Nb2CrSe4 in C2/m, no. 12, -1% uniaxial strain along [100]
functional: PBEsol
remark: doubtful
longest Nb–neighbour distance in the first coordination sphere: 2.904 Å
average lateral strain: 0.268 %

NbWGe2Si2 in Cm, no. 8, -1% biaxial strain in the (001) plane
functional: PBEsol
longest Nb–neighbour distance in the first coordination sphere: 2.743 Å
lattice strain Δd/d_0 of the (001) planes: 0.679 %

NbSnO4 in Cmmm, no. 65, at 3 GPa
functional: PBEsol
longest Nb–neighbour distance in the first coordination sphere: 2.062 Å
volumetric change: -1.509 %

Hf2Nb2Mo2C5 in Cm, no. 8, -0.8% biaxial strain in the (001) plane
functional: r²SCAN
longest Nb–neighbour distance in the first coordination sphere: 2.287 Å
lattice strain Δd/d_0 of the (001) planes: 0.495 %

ordered Ta2.5Nb0.5VC4 in P2/m, no. 10, +1.5% uniaxial strain along [100]
functional: r²SCAN
longest Nb–neighbour distance in the first coordination sphere: 2.228 Å
average lateral strain: -0.315 %

Pb2BiNbO6 in Amm2, -1% uniaxial strain along [001]
functional: PBE
longest Nb–neighbour distance in the first coordination sphere: 1.924 Å
average lateral strain: 0.170 %

NbW2MoS5Te3 in Pm, -1% biaxial strain in the (001) plane
functional: r²SCAN+D3(BJ)
longest Nb–neighbour distance in the first coordination sphere: 2.400 Å
lattice strain Δd/d_0 of the (001) planes: 0.596 %

ScNbMo2Fe2 in Imm2, -1% uniaxial strain along [010]
functional: PBEsol
longest Nb–neighbour distance in the first coordination sphere: 3.111 Å
average lateral strain: 0.297 %

TiV2NbO8 in Pm, +1.5% uniaxial strain along [001]
functional: PBEsol
longest Nb–neighbour distance in the first coordination sphere: 1.990 Å
average lateral strain: -0.582 %

TaNbO5 in Pm, no. 6, -0.75% biaxial strain in the (001) plane
functional: PBEsol
longest Nb–neighbour distance in the first coordination sphere: 2.249 Å
lattice strain Δd/d_0 of the (001) planes: 0.514 %

ordered Ta0.5Nb0.5O2 in P2_1/c, no. 14, +3.6% biaxial strain in the (100) plane
functional: r²SCAN
longest Nb–neighbour distance in the first coordination sphere: 2.128 Å
lattice strain Δd/d_0 of the (100) planes: -3.316 %

Hf2ZrNbO8 in Amm2, -0.5% biaxial strain in the (010) plane
functional: PBEsol
longest Nb–neighbour distance in the first coordination sphere: 2.315 Å
lattice strain Δd/d_0 of the (010) planes: 0.411 %

NbWO4 in Cmmm, no. 65, +0.8% uniaxial strain along [010]
functional: PBEsol
longest Nb–neighbour distance in the first coordination sphere: 2.064 Å
average lateral strain: -0.147 %

NbWMo2S8 in Pmm2, no. 25, +1.6% uniaxial strain along [100]
functional: rev-vdW-DF2
longest Nb–neighbour distance in the first coordination sphere: 2.453 Å
average lateral strain: -0.298 %

TiNbMoSi6 in P2, no. 3, -1.2% biaxial strain in the (001) plane
functional: PBEsol
longest Nb–neighbour distance in the first coordination sphere: 2.729 Å
lattice strain Δd/d_0 of the (001) planes: 0.561 %

ordered Ta0.25Nb0.75N in C2/m, no. 12, at 2.5 GPa
functional: r²SCAN
longest Nb–neighbour distance in the first coordination sphere: 2.356 Å
volumetric change: -0.785 %

NbCoAl in Amm2, no. 38
functional: PBEsol
longest Nb–neighbour distance in the first coordination sphere: 3.256 Å

NbWMoSi6 in Fmm2, no. 42, -1.2% biaxial strain in the (001) plane
functional: r²SCAN
longest Nb–neighbour distance in the first coordination sphere: 2.647 Å
lattice strain Δd/d_0 of the (001) planes: 0.359 %

NbReB in Fmmm, no. 69
functional: PBE
longest Nb–neighbour distance in the first coordination sphere: 3.085 Å

B-Nb2O5 in C2/c, no. 15, +2% uniaxial strain along [010]
functional: PBE
longest Nb–neighbour distance in the first coordination sphere: 2.246 Å
average lateral strain: -0.535 %

Nb3MoRu5Co3 in Pmm2, no. 25, -1% uniaxial strain along [001]
functional: PBE
longest Nb–neighbour distance in the first coordination sphere: 2.911 Å
average lateral strain: 0.378 %

Nb3Mo3PtAl in Pmm2, -0.75% biaxial strain in the (100) plane
functional: PBEsol
longest Nb–neighbour distance in the first coordination sphere: 3.090 Å
lattice strain Δd/d_0 of the (100) planes: 0.452 %

Ta4NbN5 in Amm2, -3% biaxial strain in the (001) plane
functional: PBEsol
longest Nb–neighbour distance in the first coordination sphere: 2.219 Å
lattice strain Δd/d_0 of the (001) planes: 1.759 %

NbVNi6 in C2/m, no. 12, +1% uniaxial strain along [001]
functional: PBEsol
longest Nb–neighbour distance in the first coordination sphere: 2.578 Å
average lateral strain: -0.373 %